Cl segregated to the coincidence interface between Cu(001) and TiN(001), one impurity atom per 0.83 nm², near-coincidence match of 13:9 surface cells, in-plane rotation 33.7°, misfit accommodated by straining TiN 1.5% and 1.5% by GGA-PBEsol (remark: not checked against measurements; an idealized interface, with no sites tried inside the TiN) -> min E_seg vs. substitutional solute in bulk Cu (E_seg < 0: segregation favored) -1.65 eV
loss of one Cl ligand (Al(Me-amd)Cl2* → Al(Me-amd)Cl* + Cl*) on the Al/Rh-terminated RhAl(110) slab, Me-amd: N,N'-dimethylacetamidinate by rev-vdW-DF2 (remark: this method missed its lab check) -> ETS − EIS, with the adsorbed reactant as initial state 0.07 eV, transition-state level on the energy profile, with the gas-phase reactant as zero -1.75 eV
Si [Fd-3m, no. 227], In_Si at the (111) intrinsic stacking fault, q = 0, including its carrier, as in heavily doped material by r2SCAN (VASP) (remark: not checked against measurements) -> ΔE_seg (site adjacent to the fault plane, nearest position, negative = segregation favored) -0.194 eV
amorphous In-Ga oxide (In:Ga = 3:1), O atom (bonded to 4 In; 3.64 Å from the defect) at an O vacancy (charge +2; the missing O was bonded to 4 In and 1 Ga; nearest metals Ga at 2.2 Å, In at 2.2 Å, In at 2.4 Å, In at 2.5 Å and In at 2.6 Å) by LAK on r2SCAN geometries (remark: such values missed their lab check; a learned potential made the glass; includes a lasting rearrangement of the glass) -> C_Q(¹⁷O) 2.69 MHz